1. MnCoRb2O4 (I-4): DFT (r2SCAN) mean atomic volume 16.0 Å^3/atom
2. RhCeSb (Pnma): DFT (PBE) ΔH_f -0.96 eV atom⁻¹
3. Cr2O2F3 (C2/c): r²SCAN+U (remark: the magnetic order is undecided) maximum on-site magnetic moment 2.14 Bohr magnetons, saturation magnetic polarisation J_s 0.81 T, abs(P(E_F)) 100 %, E(lowest non-FM order) − E(FM) 0.0 meV per magnetic atom
4. Mo3LiTe3 (P63/m): DFT (r2SCAN) net magnetic moment μ 0.00 μB per atom
5. SeCl4SO3 (R-3): r²SCAN+D4 ΔH_f -0.75 eV atom⁻¹
6. SnLa (Pnma): DFT (PBE) net magnetic moment μ 0.00 μB per atom
7. Al2(HPO4)(H2PO4)(PO4) (P1): DFT (r2SCAN) theoretical density 2.17 g/cc, cohesion energy 5.27 eV atom⁻¹
8. CuCa2O2Cl2 (I4/mmm): r²SCAN+rVV10 theoretical density 3.72 g/cc, signed distance to the hull of all other phases (positive above) -3 meV/atom, cohesion energy 4.82 eV atom⁻¹
9. CoH3F6 (P-1): r²SCAN+U net magnetic moment μ 0.00 μB per atom
10. NaTlZn2S4 (R-3m): DFT (r2SCAN) net magnetic moment μ 0.00 μB per atom
11. NaAuS (P42/ncm): r²SCAN+rVV10 calculated band-gap energy 2.42 eV
12. PbAgSeF (Cmme): hybrid DFT (HSE06) calculated band-gap energy 1.75 eV
13. LiFeAsO4F (P-1): r²SCAN+U calculated band-gap energy 2.70 eV
14. Mo4K3O13 (I4/mmm): DFT (r2SCAN) mean atomic volume 12.9 Å^3/atom
15. AlCmO3 (Pnma): DFT (r2SCAN) theoretical density 10.08 g/cc, cohesion energy 6.65 eV atom⁻¹
16. ZnCN2 (I-42d): hybrid DFT (HSE06) calculated direct band gap 5.34 eV
17. ZnSO4 (P-43n): DFT (r2SCAN) ΔH_f -1.54 eV atom⁻¹; vs expt.: ZnSO4 (Pnma): formation enthalpy -978.55 kJ/mol (298 K)
18. FeO3H3 (R-3): hybrid DFT (HSE06) maximum on-site magnetic moment 4.08 Bohr magnetons, saturation magnetic polarisation J_s 0.00 T
19. Fe2NaO4 (P2/m): DFT (r2SCAN) maximum on-site magnetic moment 3.86 Bohr magnetons, saturation magnetic polarisation J_s 0.00 T, E(lowest non-FM order) − E(FM) -56 meV per magnetic atom
20. Sn2Rh2La (P4/nmm): DFT (r2SCAN) net magnetic moment μ 0.00 μB per atom
21. MnLi2PO3N (Pmn21): r²SCAN+rVV10 calculated band-gap energy 3.09 eV
22. Mn3CuTlS4 (Cmme): DFT (r2SCAN) mean atomic volume 23.4 Å^3/atom
23. NiNa3SbO5 (C2/m), double counting: following, kelvin: 600: PBEsol+DMFT at 600 K magnetic-ion PDOS normalized to the total DOS at the poorer DMFT gap edge (0 when the gap is absent or determined by a wide band) 0.0 %
24. NiMn2O4 (Imma): r²SCAN+rVV10 ΔH_f -1.87 eV atom⁻¹